Simulation summary

Crystal & Space group & Case & Method & Remark & Result \\
\hline
CsCl-type SmCd & Pm$\bar{3}$m & - & r2SCAN & metallic, and in good metals electrons carry most of the heat & K/G 2.53; longitudinal sound velocity 3.28 km s⁻¹; transverse elastic wave velocity v$_t$ 1.67 km s⁻¹; Debye velocity 1.87 km s⁻¹; Debye temp. 185 K; amorphous limit of the lattice thermal conductivity 0.41 W m-1 K-1 \\
BaSnTeO$_6$ & P$\bar{3}$1c & 119Sn Mössbauer effect & r2SCAN & - & Sn Mössbauer isomer shift with respect to CaSnO$_3$ or SnO$_2$ 0.15 mm/s; quadrupolar splitting for Sn -0.43 mm/s; main component V$_{zz}$ of the EFG tensor at Sn 5.17 ×10²¹ V/m²; EFG asymmetry parameter η at the Sn site 0.00 \\